compound & space group & theory & shear modulus [GPa] & Young's modulus [GPa] & Poisson ratio & density [g/cm³] & hydrostatic bulk modulus [GPa] & universal anisotropy index \\
\hline
monoclinic As$_2$Ca$_2$Rh & C2/m & r²SCAN & 36.9 & 92.5 & 0.25 & 5.13 & 59.7 & 0.43 \\